First-principles data

We ran PBEsol on the band of the Si-O stretch of OH bonded to Si (mixed with the motion of the slab's own bonds; the higher in wavenumber of 2 such; 2 modes per cell) at the reacting site after the step O-H* + SiMe3(NC4H8) → O-SiMe2(NC4H8)* + CH4 on hydroxylated (101) face of α-cristobalite SiO2 with 4.9 OH nm⁻² present as single silanols (1.6 nm² surface cell) (remark: not checked against measurements; the product may have lower forms) and found that its infrared intensity (per cell, field normal to the surface) is 53 km/mol.

We ran PBEsol on the band of the antisymmetric C-H stretch of CH3 bonded to N (the 2nd highest in wavenumber of 3 such; 2 modes per cell) at the reacting site after the step SiMe2(NMe2)2 → SiMe2(NMe2)* + NMe2* on bare monoclinic HfO2(-111) (1.3 nm² cell) (remark: not checked against measurements; the product may have lower forms) and found that its infrared intensity (per cell, field normal to the surface) is 14 km/mol.

When the band of the Si-H stretch of SiH3 bonded to Si (the lower in wavenumber of 2 such; 2 modes per cell) at the reacting site after the step SiH3CH3(g) → SiH3* + CH3* (at two bonded surface atoms (bare Si and bare Si)) on otherwise H-covered Si(110) (1.3 nm² cell) is calculated with r²SCAN+rVV10 (remark: not checked against measurements; the product may have lower forms), the infrared intensity (per cell, field normal to the surface) is 28 km/mol.

When the band of the C-H stretch of CH3 bonded to N (the highest in wavenumber of 3 such; 3 modes per cell) at the reacting site after the step O-H* + Hf(NMe2)4 → O-Hf(NMe2)3* + HNMe2 on hydroxylated MgO(111), with 13.1 bridging OH per nm² (0.9 nm² surface cell) is calculated with PBEsol (remark: not checked against measurements; the product may have lower forms; rough, from few k-points), the infrared intensity (per cell, summed over both in-plane directions) is 57 km/mol.

We ran PBEsol on the band of the rock of CH3 bonded to Ir (2 modes per cell) at the reacting site before the step Me* + H* → CH4 (earlier: CH4 dissociates at a bond to H) on clean Ir(111) surface (1.0 nm² surface cell) (remark: not checked against measurements) and found that its infrared intensity (per cell, field normal to the surface) is 0.0 km/mol.

When the band of the rock of CH3 bonded to Si (mixed with the torsion of OH bonded to Si; the 3rd highest in wavenumber of 3 such; 3 modes per cell) at the reacting site after the step O-H* + SiMe3(NMe2) → O-SiMe3* + HNMe2 on β-Si3N4(0001) with surface densities of 6.0 nm⁻² for OH and 6.0 nm⁻² for NH (1.5 nm² surface cell) is calculated with PBEsol (remark: not checked against measurements; the product may have lower forms; less sure, as it couples to atoms that were held), the infrared intensity (per cell, field normal to the surface) is 11 km/mol.

We ran PBEsol on the band of the up-and-down vibration of H bonded to three Mo (mixed with the in-plane vibration of H bonded to three Mo; one mode per cell) at the reacting site after the step OMe* → H2C=O* + H* (earlier: OMe is adsorbed alone) on clean Mo(110) surface (1.1 nm² surface cell) (remark: not checked against measurements; the product may have lower forms) and found that its infrared intensity (per cell, field normal to the surface) is 0.4 km/mol.

When the band of the rock of CH3 bonded to C (mixed with the C-C stretch of CH3 bonded to C; the 3rd highest in wavenumber of 3 such; 2 modes per cell) at the reacting site before the step O-H* + O-SiH2(NHtBu)* → (O)2SiH2* + tBuNH2 (earlier: SiH2(NHtBu)2 binds at O-H and loses NHtBu as tBuNH2) on amorphous InGaZnO4 with 6.9 OH/nm² (1.2 nm² surface cell) is calculated with PBEsol (remark: not checked against measurements; one small patch, and a learned potential made the glass; rough, from few k-points), the infrared intensity (per cell, summed over both in-plane directions) is 34 km/mol.

When the band of the antisymmetric deformation of CH3 bonded to N (mixed with the umbrella of CH3 bonded to N; 16 modes per cell) at the reacting site after the step Hf(NMe2)4 → Hf(NMe2)3* + NMe2* on bare Ge(100), with buckled dimers (p(2×2)) (1.3 nm² cell) is calculated with PBEsol (remark: not checked against measurements; another conformer than in r2SCAN+rVV10; the product may have lower forms; rough, from few k-points), the infrared intensity (per cell, summed over both in-plane directions) is 360 km/mol.

We ran PBEsol on the band of the Si-O stretch of OH bonded to Si (mixed with the motion of the slab's own bonds; bend of OH bonded to Si; 7 modes per cell) at the reacting site after the step O-H* + MoO2Cl2 → O-MoO2Cl* + HCl on 4H-SiC(0001):OH (1 OH per top Si) (1.0 nm² surface cell) (remark: not checked against measurements; an idealized termination; the product may have lower forms) and found that its infrared intensity (per cell, field normal to the surface) is 61 km/mol.

We ran r²SCAN+rVV10 on the band of the bend of OH bonded to Al (one mode per cell) at the reacting site before the step O-H* + SiMe3(NMe2) → O-SiMe3* + HNMe2 on hydroxyl-covered α-Al2O3(1-102) with terminal OH at 4.1/nm² and bridge-bonded OH at 4.1/nm² (1.2 nm² surface cell) (remark: not checked against measurements) and found that its infrared intensity (per cell, field normal to the surface) is 17 km/mol.

When the band of the rock of CH3 bonded to Si (mixed with the rock of CH3 bonded to Ru and Si; the higher in wavenumber of 2 such; one mode per cell) at the reacting site before the step SiMe3* → SiMe2* + Me* (earlier: SiMe3(NMe2) dissociates at its bond to NMe2) on clean Ru(0001) surface (1.0 nm² surface cell) is calculated with PBEsol (remark: not checked against measurements), the infrared intensity (per cell, field normal to the surface) is 0.0 km/mol.